First-principles data

* Ru(0001), with a quarter layer of O in hcp hollows (2×2), surface Ru atom (bonded to 9 Ru; 1.2 Å below the surface's top heavy atom; one of 4 alike): PBEsol ΔSCF on r2SCAN+rVV10 geometries core-level Ru 3d5/2 binding energy (from the Fermi level, calibrated to one measured line) 279.53 eV, core-level Ru 3d5/2 binding-energy shift (relative to the substrate's own line) -0.47 eV